Simulation summary

We ran rev-vdW-DF2//r²SCAN+rVV10 on the etch step (*O)(*Si)(*SiH)SiF + HF(g) + H2O(g) → (*Si)(*SiH)SiF2···*OH + H2O(g) (HF adding across the Si-O back bond, with H2O as the proton's relay; O inserted in one of its back bonds) on (2×1)-reconstructed Si(100) surface with each dimer atom capped by a single H (periodic slab with a lateral area of 1.18 nm²) (remark: not checked against measurements) and found that its total binding energy of the two coadsorbed reactants relative to the free molecules and surface (negative if bound) is -0.86 eV, its ΔE (separated reactants → separated products) is 0.34 eV, its ΔE on going from isolated reactants to isolated products at the preferred site among those tested is 0.13 eV and its ΔE<sub>rxn</sub> from isolated reactants to adsorbed products (before desorption) is -0.39 eV.
We ran optB88-vdW//r²SCAN+rVV10 on (benzene)(1,3-cyclohexadiene)ruthenium adsorbed on a full inhibitor layer of acetic acid (bound by AcOH → C2H3O2* + ½ H2; 7.6 per nm²) on clean Ru(0001) (lateral cell area: 1.57 nm²) (remark: not checked against measurements) and found that its energy change on adsorption of the intact molecule (negative if bound) is -0.53 eV.
We ran PBEsol ΔSCF on r²SCAN+rVV10 geometries on a C atom (bonded to 2 H and 2 C) of intact adsorbed (2,4-dimethylpentadienyl)(ethylcyclopentadienyl)ruthenium on hydroxylated monoclinic HfO<sub>2</sub> (-111) facet with 2.3 terminal OH and 2.3 μ-OH groups per nm² (surface concentration Γ = 0.76 nm⁻²) (remark: its lab check passed, but had no case like this) and found that its BE(C 1s) relative to E<sub>vac</sub> of the surface prior to adsorption (single-line experimental calibration) is 290.12 eV.
When an N atom (in C9H27N3Sn; bonded to 2 C and Sn) of reacted Sn(iPr)(NMe2)3 (turned into C9H27N3Sn (with H2 from the slab, on O)) on low-cristobalite SiO<sub>2</sub> (101) facet terminated by single silanols at 4.9/nm² (surface concentration Γ = 0.61 nm⁻²) is calculated with r²SCAN ΔSCF on r²SCAN+rVV10 geometries (remark: not checked against measurements; other products may be lower), the core-level N 1s binding-energy shift (relative to N bonded to 2 C and Sn in gaseous Sn(iPr)(NMe2)3) is 0.82 eV, the initial-state part of the N 1s shift (relative to N bonded to 2 C and Sn in gaseous Sn(iPr)(NMe2)3) is 1.38 eV and the final-state (screening) part of the N 1s shift (relative to N bonded to 2 C and Sn in gaseous Sn(iPr)(NMe2)3) is -0.56 eV.
When the rhodium interstitial (Rh<sub>i</sub>) in alpha-aluminum(III) oxide (total magnetic moment 0 μB for q = +3 and 1 μB for q = +2, metastable configuration at q = +2) is calculated with HSE06, the mass-weighted lattice relaxation ΔQ between the +3 and +2 charge states is 1.50 amu^½ Å and the maximum ionic displacement between the +3 and +2 charge states is 0.19 angstrom.
We ran r2SCAN on the 21 non-hydroxyl O atoms (those within 4 Å of the defect) at an O vacancy holding two H (charge +2; as one H on metal and a hydroxyl; the missing O was bonded to 2 In and 2 Zn; nearest metals Zn at 1.9 Å, Zn at 2.0 Å, In at 2.3 Å, In at 2.7 Å and Ga at 3.5 Å) in amorphous InGaZnO<sub>4</sub> with a low mass density of 5.24 g cm⁻³ (remark: not checked against measurements; a learned potential made the glass; without the cell's charged background, about 0.2 eV higher per unit of positive charge) and found that its average initial-state O 1s core-level binding energy shift relative to the same atoms in the defect-free structure is 0.07 eV.
When H2 adsorbed on a full inhibitor layer of pyridine (bound by pyridine → C5H4N* + ½ H2; 4.7 per nm²) on clean W(110) (lateral cell area: 1.48 nm²) is calculated with rev-vdW-DF2//r²SCAN+rVV10 (remark: r2SCAN+rVV10 missed its lab check on layers' densities and losses), the energy change on adsorption of the intact molecule (negative if bound) is -0.06 eV.
We ran PBEsol on HSE06 geometries on a magnesium dopant on a silicon site paired with the nitrogen vacancy (Mg<sub>Si</sub>–V<sub>N</sub>) in β-trisilicon tetranitride [P6<sub>3</sub>/m] (charge -2, spin 1/2, on the N site with 3 Si at a mean 1.73 Å, about Cs symmetry, nucleus: Mg with 3 N at 1.99 to 2.00 Å, part of the defect, 2.72 Å from the atom with the most spin) (remark: the isotropic part lacks core polarization) and found that its isotropic HFCC of magnesium-25 is 0.19 MHz and its dipolar hyperfine constant b(²⁵Mg) with A∥ = a + 2b is -1.03 MHz.
When the reaction Zr(HCOO)2* + 2 F* → Zr vacancy + ZrF2(HCOO)2(g) at a top Zr atom (originally bonded to already come out onto the surface, 6.4 Å from its site, and has 6 F) on m-ZrO<sub>2</sub>(-111) fluorinated to 18.0 F per nm² (rebuilt surface, 1.33 nm² simulation cell) is calculated with HSE06-D3(BJ)//r²SCAN+rVV10 (remark: not checked against measurements; includes a rearrangement of the surface; the surface has many rebuilt forms, and lower ones may exist; the surface is metastable, as it has a lower form), the E<sub>des</sub> of the etch product is 3.58 eV.
We ran r²SCAN+rVV10//rev-vdW-DF2 on adsorbed N<sub>2</sub>H<sub>4</sub> on Mo(110) with preadsorbed (CH<sub>3</sub>)<sub>3</sub>CN at 1.7 per nm² (simulation cell of 1.75 nm² in the surface plane) (remark: the same calculation in rev-vdW-DF2 missed its lab check on clean surfaces) and found that its E<sub>ads</sub> (negative if bound) is -1.76 eV.
We ran r2SCAN on Zn at the coincidence interface of Cu(111) with Ti-terminated TiN(111) (one solute atom per 0.66 nm², matched at 4:3 surface cells, rotated by 30°, TiN strained by -2.4% and -2.4%) (remark: this method missed its lab check; an idealized interface, with no sites tried inside the TiN; the conductor would break within itself first) and found that its free-surface minus interface segregation energy per solute atom (Rice-Wang, negative = embrittling), with the solute on the TiN fracture surface is 0.17 eV and its change in Griffith work of interfacial separation due to the solute, per unit area, solute on the TiN free surface after cleavage is 0.04 J m-2.
We ran RPBE//r²SCAN+rVV10 on the reaction Hf(hfac)* + 3 F* → Hf vacancy + HfF3(hfac)(g) at a top Hf atom (originally bonded to 6 F) on amorphous HfOF2 (1.39 nm² cell) (remark: not checked against measurements; a state may be metastable; one site of one small amorphous model) and found that its E<sub>des</sub> of the etch product is 0.60 eV.
When one C atom on free-standing monolayer h-BN with a single B vacancy (at the transition state for passing through) is calculated with r²SCAN+rVV10, the guest–midplane distance is 0.00 angstrom, the q<sub>Bader</sub>(C) is 1.29 e, the magnetic moment in the PAW sphere of C is 0.40 μB, the nearest-neighbour C(guest)–N(sheet) separation is 1.41 angstrom, the maximum displacement d<sub>max</sub> of any atom in the sheet is 0.35 angstrom and the energy penalty for distortion of the host sheet is 0.80 eV.
We ran r²SCAN+rVV10 on GaN in the sodium chloride structure with Be occupying 6.25% of the cation positions and 2.08% of the N positions left vacant to balance the charge (zero external stress, random alloy modelled by one Ga<sub>45</sub>Be<sub>3</sub>N<sub>47</sub> SQS) (remark: this method missed its lab check) and found that its energy referenced to the wurtzite polymorph is 822.7 meV per formula unit.
When an In atom (bonded to 5 O; 3.35 Å from the defect) at an O vacancy holding one H (charge -1; as H on metal; the missing O was bonded to 2 In and 1 Ga; nearest metals In at 1.8 Å, In at 2.2 Å, Ga at 2.9 Å, Ga at 3.2 Å and Ga at 3.2 Å) in amorphous ternary oxide containing indium and gallium in a mole ratio of 2 to 1 is calculated with r2SCAN (remark: such values missed their lab check, which had only other elements; a learned potential made the glass; it may ionize in a larger cell; metals trap two of the electrons, and in HSE06 such forms are almost never as stable as charge +1), the C_Q(¹¹⁵In) is 324 MHz and the electric-field-gradient (EFG) asymmetry η is 0.13.
We ran HISS on O vacancy near the amorphous Al<sub>2</sub>O<sub>3</sub>/amorphous In<sub>3</sub>GaZn<sub>2</sub>O<sub>8</sub> interface (d = 1.4 Å from interface 2 into a-Al<sub>2</sub>O<sub>3</sub>, local coordination 3 × Al) (remark: one site in one model; shallow levels aren't counted; a nearby site is lower; a lower state of another sort isn't counted; includes a wider rearrangement of the stack; a lower structure may be missing) and found that its thermodynamically stable charge state for all Fermi levels in the gap of amorphous In<sub>3</sub>GaZn<sub>2</sub>O<sub>8</sub> is 2 e.